Relaxed structures from a DFT study of these cases:
- N on C's site with added H near the interface of nitrided SiO2 on the polar faces of 4H-SiC
- N on C's site near the interface of nitrided SiO2 on the polar faces of 4H-SiC

They can include metastable forms and reference structures, such as a clean host or a free molecule. Learned potentials proposed many of the starting structures, and made any amorphous part.

A periodic cell (C82H3N14O62Si122, charge -1), relaxed in r2SCAN:
283
Lattice="11.0972 0 0 -0.4268 11.089 0 -0.4669 -0.38 26.8402" pbc="T T T"
C 7.99 0.698 0.543
C 2.031 2.055 0.712
C 3.292 7.284 0.691
C 0.213 7.942 0.683
C 10.134 2.936 0.795
C 6.345 6.51 0.752
N 5.01 1.372 0.921
C 1.22 5.053 0.86
N 8.38 8.781 0.884
N 5.411 9.56 0.864
N 2.455 10.244 0.938
N 10.549 10.966 0.895
N 7.1 3.602 0.969
N 4.199 4.279 0.968
N 9.255 5.818 1.001
Si 9.734 1.13 1.31
Si 5.033 7.848 1.282
Si 2 8.545 1.333
Si 10.052 9.283 1.297
Si 7.109 10.002 1.257
Si 1.582 0.319 1.362
Si 6.686 1.897 1.354
Si 3.763 2.583 1.363
Si 0.769 3.327 1.427
Si 8.782 4.131 1.433
Si 5.848 4.771 1.436
Si 2.95 5.509 1.425
Si 8.054 7.07 1.403
Si 4.145 10.752 1.363
Si -0.153 6.245 1.465
C 1.585 0.372 3.248
C 9.69 1.128 3.211
C 6.717 1.85 3.241
C 5 7.767 3.195
C 1.999 8.491 3.227
C 10.133 9.233 3.208
C 7.136 10.023 3.183
C 4.149 10.727 3.247
C 3.719 2.585 3.256
C 0.751 3.328 3.29
C 8.838 4.082 3.297
C 5.862 4.822 3.299
C 2.889 5.558 3.29
C -0.113 6.282 3.313
C 7.987 7.051 3.275
Si 8.845 10.481 3.849
Si 6.283 0.134 3.881
Si 3.294 0.863 3.894
Si 0.307 1.598 3.888
Si 8.414 2.347 3.892
Si 5.433 3.084 3.9
Si 2.46 3.822 3.913
Si 10.554 4.556 3.925
Si 7.563 5.323 3.924
Si 4.59 6.056 3.906
Si 1.597 6.78 3.909
Si 9.698 7.532 3.909
Si 6.707 8.291 3.861
Si 3.717 8.999 3.865
Si 0.729 9.732 3.877
C 6.284 0.13 5.778
C 3.298 0.865 5.784
C 0.309 1.599 5.776
C 8.42 2.345 5.781
C 5.44 3.087 5.784
C 2.456 3.826 5.79
C 10.557 4.564 5.8
C 7.566 5.319 5.8
C 4.588 6.056 5.789
C 1.596 6.782 5.794
C 9.698 7.531 5.792
C 6.704 8.275 5.764
C 3.72 8.996 5.769
C 0.736 9.729 5.771
C 8.846 10.473 5.753
Si 1.59 0.362 6.406
Si 9.699 1.103 6.399
Si 6.715 1.854 6.417
Si 3.735 2.593 6.412
Si 0.744 3.329 6.409
Si 8.841 4.079 6.41
Si 5.861 4.817 6.423
Si 2.884 5.554 6.416
Si -0.118 6.299 6.419
Si 7.989 7.045 6.423
Si 5.005 7.776 6.417
Si 2.016 8.504 6.423
Si 10.128 9.251 6.42
Si 7.138 9.991 6.407
Si 4.148 10.721 6.416
C 1.595 0.356 8.283
C 9.698 1.099 8.273
C 6.713 1.857 8.3
C 3.74 2.596 8.284
C 0.745 3.331 8.28
C 8.836 4.086 8.277
C 5.859 4.816 8.307
C 2.887 5.551 8.288
C -0.121 6.305 8.294
C 7.994 7.043 8.311
C 5.006 7.769 8.302
C 2.018 8.499 8.314
C 10.133 9.254 8.311
C 7.138 9.987 8.294
C 4.147 10.717 8.308
Si 7.992 0.621 8.935
Si 5.003 1.359 8.939
Si 2.04 2.075 8.895
Si 10.104 2.836 8.871
Si 7.142 3.587 8.94
Si 4.155 4.319 8.949
Si 1.173 5.084 8.901
Si 9.278 5.802 8.941
Si 6.287 6.541 8.948
Si 5.432 9.488 8.948
Si -0.108 -0.11 8.952
Si 3.303 7.266 8.953
Si 0.309 8.02 8.971
Si 8.426 8.771 8.954
Si 2.437 10.217 8.965
C 2.049 2.064 10.746
C 10.093 2.84 10.711
C -0.103 -0.091 10.847
C 7.984 0.628 10.818
C 4.994 1.358 10.826
C 7.148 3.593 10.831
C 1.174 5.094 10.759
C 9.283 5.803 10.838
C 6.296 6.54 10.84
C 3.302 7.25 10.844
C 8.433 8.785 10.843
C 5.426 9.477 10.842
C 4.161 4.318 10.851
C 0.305 8.019 10.886
C 2.429 10.196 10.873
Si 0.734 3.32 11.188
Si 9.698 1.153 11.442
Si 6.701 1.865 11.444
Si 1.604 0.384 11.52
Si 3.706 2.592 11.464
Si 8.878 4.064 11.45
Si 5.877 4.818 11.482
Si 2.859 5.525 11.493
Si -0.109 6.276 11.5
Si 8.011 7.057 11.453
Si 5.003 7.742 11.49
Si 2.015 8.46 11.512
Si 10.141 9.295 11.527
Si 7.13 10.001 11.473
Si 4.141 10.716 11.456
C 0.712 3.308 12.911
C 9.674 1.21 13.302
C 6.662 1.883 13.31
C 8.023 7.077 13.317
N 2.137 8.299 13.276
C 4.11 10.689 13.336
C 1.631 0.476 13.421
C 3.697 2.611 13.365
C 8.903 4.07 13.369
C 5.915 4.835 13.397
C 2.837 5.477 13.431
C -0.103 6.285 13.44
C 4.989 7.717 13.412
C 10.102 9.351 13.408
C 7.1 10.026 13.354
Si 6.226 0.149 13.945
Si 8.387 2.369 13.917
Si 2.203 3.71 13.899
Si -0.359 4.389 13.916
Si 7.672 5.35 13.928
Si 3.665 8.948 13.877
Si 3.319 0.886 13.974
Si 0.315 1.777 14.002
Si 5.413 3.131 13.984
Si 1.603 6.741 14.038
Si 9.713 7.638 13.968
Si 6.712 8.28 13.975
Si 8.814 10.602 14.01
Si 4.559 5.962 14.05
Si 0.189 10.423 14.53
C 0.75 3.322 15.229
H 6.709 8.256 15.457
O 3.423 8.961 15.484
O 3.575 0.975 15.617
O 8.337 2.202 15.563
O 7.942 5.462 15.551
O 8.389 10.712 15.628
N 6.223 0.427 15.69
O 4.555 5.704 15.702
N 9.52 7.786 15.694
N 5.334 3.114 15.754
N 1.615 6.845 15.825
N 0.716 9.487 15.948
Si 7.836 0.782 16.201
Si 4.987 1.476 16.279
H 0.748 3.323 16.32
Si 2.101 8.481 16.274
Si 8.99 6.326 16.428
Si 4.995 4.508 16.73
O 10.361 5.449 16.701
Si 10.456 8.773 16.763
Si 0.619 6.264 17.149
O 6.111 5.173 17.723
O 7.834 0.923 17.786
O 3.898 3.955 17.843
O 8.234 6.76 17.765
O 0.036 7.67 17.759
O 2.62 8.432 17.796
O 4.846 1.52 17.903
O 9.685 9.641 17.895
Si 6.878 6.346 18.519
O 1.178 5.653 18.581
Si 3.966 2.606 18.75
O 5.97 7.681 18.697
O 0.277 0.624 18.814
O 2.483 2.009 18.984
Si 9.98 10.475 19.236
Si 7.593 0.419 19.283
Si 2.476 8.854 19.331
O 6.029 10.345 19.352
O 2.077 10.422 19.377
Si 1.712 0.734 19.56
Si 5.538 8.837 19.745
O 8.995 -0.157 19.807
O 7.432 5.806 19.937
Si 0.69 6.377 19.991
O 3.947 8.774 19.99
O 10.148 6.202 20.106
O 1.439 7.839 20.074
O 7.362 1.757 20.161
O 4.61 2.811 20.215
O -0.414 9.807 20.579
Si 8.806 5.525 20.744
O 8.916 3.897 20.887
O 1.4 0.86 21.163
O 6.216 8.439 21.155
Si 7.895 2.721 21.356
O 1.197 5.661 21.369
Si 5.113 2.619 21.733
Si 0.194 10.676 21.83
O 6.525 3.398 21.923
O 5.429 1.077 22.153
O 8.575 6.16 22.207
O 7.6 10.415 22.157
O 8.626 1.837 22.507
Si 6.601 9.204 22.507
O 3.963 3.112 22.743
O 10.52 0.061 22.785
O 1.249 9.907 22.796
Si 8.96 0.329 23
Si 1.29 5.786 22.973
O 5.311 9.817 23.257
O 2.344 6.923 23.433
Si 5.275 0.245 23.532
O 1.824 4.378 23.536
Si 7.731 6.613 23.486
O 7.329 8.164 23.465
O 6.4 5.704 23.659
O -0.1 6.128 23.717
O 3.713 0.226 23.864
Si 3.174 3.663 24.027
Si 2.031 10.356 24.15
O 8.608 0.007 24.567
O 4.588 7.315 24.677
O 6.132 0.878 24.777
O 4.197 4.679 24.764
Si 5.296 5.86 24.819
O 8.639 6.527 24.801
Si 2.991 7.521 24.78
O 2.572 9.056 24.92
O 1.505 0.128 25.123
O 2.639 2.538 25.061
Si 10.131 6.047 25.084
O -0.056 2.152 25.204
O 8.27 2.365 25.346
O 9.988 4.463 25.449
Si 7.595 0.865 25.513
Si 1.422 1.65 25.679
Si 9.735 2.907 25.819
O 2.533 6.7 26.111
O -0.283 7.14 26.109
O 6.127 5.861 26.199
H 0.798 4.678 26.61

A periodic cell (C82H3N14O62Si122, charge -1), relaxed in r2SCAN:
283
Lattice="11.0972 0 0 -0.4268 11.089 0 -0.4669 -0.38 26.8402" pbc="T T T"
C 7.989 0.701 0.548
C 2.029 2.059 0.716
C 3.292 7.287 0.7
C 0.215 7.948 0.69
C 10.133 2.94 0.801
C 6.345 6.519 0.762
N 5.01 1.379 0.924
C 1.218 5.058 0.867
N 8.377 8.787 0.888
N 5.407 9.566 0.867
N 2.453 10.247 0.939
N 10.547 10.971 0.903
N 7.096 3.608 0.968
N 4.196 4.285 0.975
N 9.256 5.822 1.004
Si 9.729 1.138 1.317
Si 5.03 7.856 1.289
Si 1.998 8.55 1.336
Si 10.05 9.286 1.305
Si 7.105 10.009 1.258
Si 1.583 0.322 1.37
Si 6.686 1.903 1.359
Si 3.761 2.585 1.371
Si 0.767 3.333 1.429
Si 8.778 4.133 1.438
Si 5.847 4.777 1.442
Si 2.946 5.515 1.433
Si 8.057 7.077 1.412
Si 4.141 10.759 1.37
Si -0.154 6.251 1.473
C 9.686 1.133 3.217
C 6.713 1.857 3.248
C 4.997 7.772 3.202
C 1.995 8.498 3.233
C 10.129 9.235 3.214
C 7.133 10.03 3.187
C 1.583 0.379 3.254
C 3.715 2.591 3.263
C 0.749 3.333 3.295
C 8.834 4.088 3.303
C 5.86 4.827 3.306
C 2.886 5.565 3.297
C -0.116 6.287 3.322
C 7.982 7.057 3.283
C 4.146 10.733 3.255
Si 6.28 0.139 3.881
Si 3.291 0.869 3.892
Si 0.304 1.6 3.891
Si 8.412 2.352 3.889
Si 5.428 3.089 3.903
Si 2.459 3.829 3.917
Si 10.55 4.561 3.927
Si 7.56 5.329 3.924
Si 4.588 6.06 3.91
Si 1.594 6.786 3.909
Si 9.692 7.538 3.908
Si 6.704 8.296 3.865
Si 3.714 9.006 3.866
Si 0.723 9.741 3.877
Si 8.845 10.484 3.852
C 6.282 0.135 5.783
C 3.295 0.869 5.79
C 0.306 1.605 5.782
C 8.418 2.347 5.786
C 5.437 3.09 5.793
C 2.452 3.831 5.8
C 10.553 4.567 5.806
C 7.562 5.32 5.807
C 4.584 6.06 5.799
C 1.593 6.787 5.8
C 9.694 7.534 5.798
C 6.7 8.278 5.773
C 3.717 9 5.775
C 0.733 9.733 5.776
C 8.842 10.476 5.759
Si 1.585 0.367 6.402
Si 9.696 1.107 6.399
Si 6.713 1.856 6.416
Si 3.732 2.597 6.414
Si 0.74 3.333 6.41
Si 8.839 4.08 6.409
Si 5.856 4.821 6.425
Si 2.879 5.56 6.42
Si -0.121 6.301 6.416
Si 7.983 7.047 6.421
Si 5 7.782 6.422
Si 2.013 8.51 6.417
Si 10.124 9.256 6.417
Si 7.133 9.995 6.407
Si 4.147 10.725 6.415
C 1.589 0.363 8.286
C 9.695 1.105 8.281
C 6.712 1.861 8.309
C 3.736 2.603 8.295
C 0.741 3.336 8.293
C 8.834 4.089 8.285
C 5.853 4.82 8.316
C 2.881 5.563 8.304
C -0.126 6.309 8.299
C 7.985 7.045 8.316
C 4.996 7.778 8.319
C 2.012 8.512 8.32
C 10.127 9.258 8.316
C 7.133 9.993 8.303
C 4.145 10.726 8.316
Si -0.112 -0.105 8.943
Si 7.991 0.627 8.939
Si 5.003 1.368 8.943
Si 2.037 2.081 8.894
Si 10.1 2.839 8.875
Si 7.137 3.592 8.942
Si 1.168 5.092 8.902
Si 9.272 5.806 8.94
Si 6.277 6.547 8.949
Si 8.417 8.772 8.945
Si 4.149 4.327 8.954
Si 3.29 7.283 8.964
Si 0.304 8.024 8.962
Si 5.428 9.497 8.953
Si 2.434 10.233 8.958
C 10.095 2.841 10.727
C 7.993 0.634 10.837
C 5.001 1.371 10.837
C 2.047 2.076 10.755
C 7.144 3.601 10.839
C 1.169 5.11 10.769
C 9.277 5.804 10.843
C 6.282 6.55 10.846
C 8.418 8.782 10.839
C -0.101 -0.095 10.852
C 4.151 4.329 10.864
C 3.279 7.277 10.883
C 0.3 8.026 10.886
C 5.419 9.49 10.856
C 2.427 10.224 10.876
Si 0.738 3.336 11.173
Si 9.711 1.148 11.444
Si 6.707 1.874 11.448
Si 8.871 4.065 11.449
Si 8 7.053 11.448
Si 1.61 0.402 11.512
Si 3.705 2.593 11.473
Si 5.869 4.825 11.485
Si 2.853 5.542 11.497
Si -0.122 6.285 11.5
Si 4.987 7.752 11.498
Si 1.998 8.507 11.472
Si 10.122 9.275 11.487
Si 7.126 10.002 11.46
Si 4.138 10.735 11.47
C 0.739 3.316 12.902
C 9.726 1.172 13.343
C 6.682 1.875 13.322
C 7.989 7.061 13.316
C 3.689 2.617 13.384
C 8.906 4.053 13.377
C 5.908 4.826 13.403
C 2.826 5.513 13.435
C 4.957 7.716 13.416
N 1.97 8.49 13.379
C 10.124 9.308 13.397
C 7.118 10.005 13.354
C 4.134 10.704 13.362
C 1.604 0.405 13.497
C -0.122 6.256 13.454
Si 0.356 1.814 13.931
Si 8.408 2.355 13.929
Si 2.216 3.732 13.916
Si -0.365 4.374 13.922
Si 7.659 5.331 13.932
Si 9.671 7.583 13.941
Si 3.707 8.985 13.907
Si 6.254 0.145 13.96
Si 3.34 0.891 13.994
Si 5.423 3.123 13.995
Si 6.688 8.267 13.986
Si 8.817 10.557 13.959
Si 4.56 5.96 14.052
Si 1.556 6.679 14.108
Si 0.683 9.782 14.09
C 0.74 3.278 15.225
H 6.687 8.249 15.468
O 3.44 8.916 15.511
O 3.634 0.961 15.633
O 8.384 2.188 15.576
O 7.942 5.45 15.555
O 8.546 10.731 15.599
N 6.296 0.401 15.708
O 4.548 5.682 15.704
N 9.509 7.772 15.67
N 5.377 3.1 15.764
N 0.745 9.412 15.814
N 1.629 6.791 15.872
Si 7.918 0.752 16.2
Si 5.051 1.46 16.295
H 0.725 3.253 16.315
Si 2.126 8.427 16.31
Si 8.976 6.325 16.434
Si 5.011 4.494 16.733
O 10.345 5.447 16.727
Si -0.626 8.773 16.693
Si 0.601 6.252 17.187
O 6.121 5.173 17.721
O 0.047 7.695 17.725
O 7.918 0.869 17.784
O 3.917 3.935 17.843
O 8.219 6.787 17.76
O 2.619 8.436 17.826
O 9.775 9.695 17.829
O 4.896 1.511 17.917
Si 6.872 6.351 18.526
O 1.16 5.658 18.613
O 5.949 7.675 18.703
O 0.276 0.659 18.838
Si 3.997 2.59 18.757
O 2.511 1.998 18.98
Si 10.012 10.47 19.222
Si 7.622 0.382 19.283
O 6.024 10.342 19.335
Si 2.472 8.861 19.365
O 2.072 10.427 19.375
Si 1.719 0.747 19.578
O 8.999 -0.261 19.793
Si 5.535 8.838 19.754
O 7.436 5.81 19.936
Si 0.683 6.379 20.029
O 3.945 8.783 20.012
O 7.419 1.73 20.147
O 10.141 6.219 20.116
O 1.433 7.84 20.089
O 4.631 2.802 20.222
O -0.373 9.808 20.561
Si 8.804 5.522 20.754
O 8.929 3.893 20.868
O 1.414 0.865 21.179
O 6.23 8.445 21.152
Si 7.923 2.707 21.349
O 1.191 5.658 21.392
Si 5.131 2.611 21.745
Si 0.209 10.67 21.834
O 6.551 3.382 21.908
O 5.445 1.069 22.154
O 8.571 6.14 22.218
O 7.593 10.426 22.163
O 8.659 1.834 22.501
Si 6.607 9.204 22.513
O 10.522 0.033 22.777
O 3.985 3.113 22.752
O 1.267 9.903 22.794
Si 8.968 0.325 23.012
Si 1.291 5.783 23
O 5.309 9.807 23.255
O 2.34 6.926 23.443
Si 5.284 0.238 23.538
O 1.837 4.372 23.538
Si 7.731 6.606 23.499
O 7.341 8.161 23.457
O 6.399 5.7 23.664
O -0.103 6.121 23.73
O 3.72 0.23 23.859
Si 3.185 3.658 24.039
Si 2.039 10.36 24.157
O 8.617 0.004 24.573
O 4.59 7.314 24.668
O 6.144 0.869 24.775
O 4.202 4.677 24.773
Si 5.298 5.861 24.83
O 8.639 6.527 24.81
Si 2.995 7.523 24.79
O 2.583 9.061 24.922
O 1.506 0.132 25.116
O 2.643 2.53 25.062
Si 10.129 6.045 25.103
O -0.056 2.149 25.2
O 8.275 2.361 25.345
Si 7.603 0.862 25.527
O 9.986 4.46 25.452
Si 1.42 1.651 25.688
Si 9.738 2.905 25.829
O 2.538 6.701 26.116
O -0.284 7.145 26.114
O 6.128 5.873 26.205
H 0.798 4.685 26.617

A periodic cell (C82H3N14O62Si122, net moment 1 μB), relaxed in r2SCAN:
283
Lattice="11.0972 0 0 -0.4268 11.089 0 -0.4669 -0.38 26.8402" pbc="T T T"
C 7.988 0.699 0.545
C 2.029 2.056 0.715
C 3.289 7.285 0.693
C 0.212 7.944 0.684
C 10.132 2.937 0.797
C 6.343 6.512 0.754
N 5.008 1.374 0.924
C 1.218 5.054 0.863
N 8.378 8.783 0.887
N 5.409 9.562 0.867
N 2.453 10.246 0.941
N 10.546 10.967 0.898
N 7.098 3.604 0.972
N 4.196 4.28 0.972
N 9.253 5.82 1.006
Si 9.732 1.132 1.309
Si 5.031 7.849 1.28
Si 1.997 8.547 1.332
Si 10.049 9.285 1.296
Si 7.107 10.004 1.255
Si 1.58 0.321 1.361
Si 6.684 1.899 1.353
Si 3.761 2.584 1.363
Si 0.766 3.328 1.426
Si 8.78 4.132 1.432
Si 5.845 4.773 1.435
Si 2.947 5.511 1.425
Si 8.052 7.072 1.403
Si 4.142 10.754 1.362
Si -0.155 6.246 1.465
C 9.687 1.129 3.214
C 6.714 1.852 3.244
C 4.997 7.769 3.197
C 1.996 8.493 3.229
C 10.13 9.235 3.21
C 7.133 10.025 3.186
C 4.146 10.729 3.25
C 1.582 0.374 3.251
C 3.716 2.587 3.259
C 0.749 3.329 3.293
C 8.835 4.084 3.299
C 5.86 4.824 3.301
C 2.886 5.56 3.293
C -0.116 6.283 3.316
C 7.984 7.053 3.278
Si 8.842 10.482 3.847
Si 6.28 0.136 3.879
Si 3.291 0.865 3.892
Si 0.304 1.6 3.886
Si 8.411 2.349 3.89
Si 5.43 3.085 3.899
Si 2.457 3.824 3.912
Si 10.551 4.557 3.923
Si 7.561 5.324 3.921
Si 4.587 6.058 3.904
Si 1.595 6.782 3.907
Si 9.694 7.534 3.906
Si 6.704 8.293 3.859
Si 3.714 9.001 3.863
Si 0.726 9.734 3.874
C 6.28 0.133 5.782
C 3.294 0.868 5.787
C 0.305 1.602 5.779
C 8.417 2.346 5.784
C 5.436 3.089 5.788
C 2.452 3.829 5.795
C 10.553 4.566 5.803
C 7.562 5.321 5.802
C 4.585 6.058 5.791
C 1.592 6.785 5.798
C 9.694 7.533 5.793
C 6.7 8.278 5.768
C 3.716 8.998 5.772
C 0.732 9.731 5.774
C 8.842 10.475 5.755
Si 1.587 0.364 6.401
Si 9.695 1.105 6.395
Si 6.711 1.855 6.415
Si 3.732 2.595 6.41
Si 0.741 3.331 6.407
Si 8.838 4.08 6.407
Si 5.857 4.819 6.419
Si 2.881 5.557 6.412
Si -0.123 6.301 6.413
Si 7.984 7.046 6.417
Si 5.001 7.779 6.414
Si 2.013 8.508 6.42
Si 10.123 9.253 6.414
Si 7.133 9.993 6.404
Si 4.144 10.723 6.413
C 1.59 0.359 8.286
C 9.694 1.101 8.275
C 6.71 1.859 8.305
C 3.737 2.598 8.289
C 0.741 3.333 8.287
C 8.833 4.087 8.28
C 5.854 4.818 8.309
C 2.884 5.556 8.291
C -0.126 6.308 8.293
C 7.988 7.043 8.312
C 5.001 7.773 8.306
C 2.014 8.504 8.319
C 10.127 9.256 8.312
C 7.133 9.99 8.299
C 4.142 10.721 8.313
Si -0.113 -0.107 8.941
Si 7.989 0.625 8.933
Si 5.001 1.362 8.937
Si 2.038 2.076 8.89
Si 10.099 2.836 8.868
Si 7.137 3.589 8.936
Si 4.151 4.322 8.945
Si 1.17 5.09 8.892
Si 9.273 5.803 8.934
Si 6.28 6.543 8.943
Si 8.418 8.771 8.944
Si 5.427 9.49 8.945
Si 3.298 7.271 8.951
Si 0.304 8.021 8.961
Si 2.433 10.223 8.961
C 10.09 2.838 10.716
C -0.107 -0.094 10.848
C 7.987 0.631 10.829
C 4.993 1.362 10.832
C 2.046 2.066 10.751
C 7.144 3.595 10.833
C 1.171 5.104 10.754
C 9.278 5.803 10.837
C 6.287 6.542 10.841
C 8.423 8.782 10.84
C 5.419 9.48 10.845
C 4.155 4.322 10.854
C 3.293 7.26 10.854
C 0.299 8.021 10.885
C 2.423 10.207 10.886
Si 0.733 3.332 11.164
Si 9.703 1.15 11.44
Si 6.7 1.87 11.444
Si 8.872 4.066 11.444
Si 8 7.052 11.445
Si 1.595 0.39 11.507
Si 3.706 2.596 11.463
Si 5.872 4.82 11.48
Si 2.855 5.531 11.487
Si -0.115 6.277 11.49
Si 4.997 7.745 11.489
Si 2.006 8.469 11.508
Si 10.128 9.286 11.493
Si 7.123 10 11.463
Si 4.141 10.722 11.457
C 0.726 3.342 12.889
C 9.703 1.193 13.329
C 6.67 1.882 13.314
C 8.008 7.068 13.312
N 2.099 8.343 13.298
C 7.094 10.018 13.35
C 4.109 10.695 13.343
C 3.692 2.614 13.371
C 8.904 4.065 13.367
C 5.909 4.833 13.397
C 2.834 5.494 13.431
C -0.108 6.286 13.439
C 4.977 7.72 13.416
C 10.083 9.325 13.389
C 1.608 0.478 13.464
Si 0.334 1.851 13.931
Si 8.393 2.369 13.93
Si 2.213 3.732 13.896
Si -0.366 4.403 13.912
Si 7.664 5.341 13.929
Si 3.665 8.957 13.888
Si 6.232 0.153 13.952
Si 3.332 0.894 13.998
Si 5.418 3.131 13.993
Si 1.595 6.745 14.05
Si 9.688 7.605 13.967
Si 6.702 8.272 13.979
Si 8.787 10.581 13.978
Si 4.558 5.962 14.057
Si 0.32 10.194 14.367
C 0.74 3.316 15.212
O 7.943 5.454 15.549
H 6.707 8.258 15.46
O 3.415 8.968 15.492
O 3.606 0.974 15.63
O 8.361 2.197 15.571
O 8.471 10.727 15.608
N 6.258 0.418 15.696
O 4.549 5.692 15.704
N 9.504 7.78 15.686
N 5.354 3.111 15.758
N 1.615 6.844 15.83
N 0.703 9.471 15.906
Si 7.875 0.769 16.207
Si 5.022 1.474 16.297
H 0.727 3.293 16.301
Si 2.104 8.472 16.29
Si 8.985 6.317 16.434
Si 5.003 4.504 16.739
O 10.365 5.449 16.689
Si 10.436 8.77 16.753
Si 0.616 6.265 17.161
O 6.12 5.176 17.72
O 0.034 7.68 17.743
O 7.874 0.894 17.787
O 3.906 3.945 17.841
O 8.237 6.759 17.767
O 2.606 8.445 17.805
O 4.876 1.522 17.915
O 9.693 9.657 17.881
Si 6.88 6.347 18.53
O 1.174 5.658 18.585
O 5.974 7.682 18.693
O 0.288 0.621 18.806
Si 3.979 2.601 18.761
O 2.496 2 18.973
Si 9.991 10.475 19.239
Si 7.606 0.41 19.293
O 6.035 10.343 19.346
Si 2.478 8.857 19.351
O 2.086 10.425 19.385
Si 1.718 0.736 19.566
Si 5.545 8.835 19.75
O 9.005 -0.174 19.814
O 7.436 5.806 19.941
Si 0.691 6.373 20.009
O 3.953 8.767 19.989
O 10.15 6.204 20.106
O 1.438 7.836 20.075
O 7.378 1.757 20.151
O 4.614 2.813 20.223
O -0.396 9.805 20.572
Si 8.809 5.523 20.754
O 8.923 3.895 20.884
O 1.397 0.865 21.164
O 6.226 8.438 21.154
Si 7.904 2.719 21.356
O 1.201 5.655 21.378
Si 5.12 2.619 21.743
Si 0.199 10.675 21.833
O 6.534 3.397 21.92
O 5.436 1.076 22.153
O 8.578 6.159 22.213
O 7.594 10.418 22.159
O 8.634 1.834 22.505
Si 6.601 9.202 22.511
O 10.519 0.05 22.781
O 3.971 3.113 22.751
O 1.258 9.908 22.794
Si 8.961 0.326 23.003
Si 1.294 5.783 22.985
O 5.305 9.812 23.252
O 2.348 6.921 23.436
Si 5.276 0.241 23.532
O 1.828 4.374 23.542
Si 7.732 6.613 23.492
O 7.332 8.165 23.467
O 6.401 5.704 23.662
O -0.098 6.127 23.721
O 3.714 0.229 23.864
Si 3.179 3.662 24.037
Si 2.034 10.357 24.153
O 8.612 0.006 24.569
O 4.591 7.316 24.686
O 6.134 0.871 24.777
O 4.199 4.679 24.773
Si 5.298 5.86 24.824
O 8.639 6.529 24.807
Si 2.993 7.522 24.783
O 2.574 9.057 24.923
O 1.505 0.128 25.124
O 2.643 2.536 25.068
Si 10.131 6.047 25.088
O -0.056 2.152 25.206
O 8.269 2.365 25.348
Si 7.596 0.864 25.513
O 9.987 4.464 25.454
Si 1.422 1.649 25.68
Si 9.734 2.908 25.819
O 2.53 6.701 26.114
O -0.283 7.141 26.113
O 6.131 5.86 26.203
H 0.795 4.679 26.613
